Simulation summary

PBEsol predicts that Pd5RhCo10 [C222] has an average volume per atom of 12.1 Å^3/atom.
LDA predicts that GeH3Cl [Cmc21] has an average volume per atom of 13.5 Å^3/atom.
r2SCAN gives InAsF6 [R-3] an average volume per atom of 14.9 Å^3/atom.
PBEsol gives MgIrRhAl [F-43m] (+2% biaxial strain in the (001) plane) an average volume per atom of 14.1 Å^3/atom.